| Crystal | Space group | Functional | Result |
|---|---|---|---|
| C$_{5}$H$_{18}$Cl$_{3}$N$_{5}$O$_{3}$RuS | No. 4 | HSE06 | calculated minimum direct energy gap 3.43 eV; bandgap calculated with spin–orbit coupling (SOC) 3.41 eV |
| CaV$_{3}$O(PO$_{4}$)$_{3}$ | No. 4 | r2SCAN+U | E above hull 16 meV/atom; volumetric mass density 3.41 g/cc |
| K$_{2}$IrTa$_{3}$O$_{12}$ | No. 166 | r²SCAN | resistivity × MFP, worst axis 146 ×10⁻¹⁶ Ω m²; charge-current spin polarization P$_{j}$ 100 % |
| RbKTcBr$_{6}$ | No. 163 | r2SCAN+rVV10 | E above hull 99 meV/atom; crystal binding energy relative to isolated atoms 3.12 eV per atom; volumetric mass density 3.58 g/cc |
| RhSe | No. 160 | r²SCAN | K$_{0}$ 128 GPa |
| KVO$_{2}$(HPO$_{4}$) | No. 61 | r2SCAN shifted to the HSE06 gap | long-wavelength refractive index 1.80; ion-clamped dielectric constant 3.23; refractive index at 589 nm 1.85; birefringence Δn at long wavelengths 0.163; optical anisotropy Δn (589 nm) 0.196; Abbe number 21 |
| Nb$_{3}$Rh$_{2}$Au | No. 123 | r²SCAN | partial DOS of Nb 4d states at E$_{F}$ per eV and Nb atom 1.17; partial DOS of Rh 4d states at E$_{F}$ per eV and Rh atom 0.38; partial DOS of Au 5d states at E$_{F}$ per eV and Au atom 0.14 |
| HfAuZn$_{11}$ | No. 12 | r²SCAN | plasma energy ħω_p 5.18 eV; √⟨v_F²⟩ 8.36 ×10⁵ m/s; ρλ 16.6 ×10⁻¹⁶ Ω m²; smallest principal plasma frequency 4.38 eV; ħω_p (max) 6.27 eV; figure of merit ρλ along the optimal transport axis 11.6 ×10⁻¹⁶ Ω m² |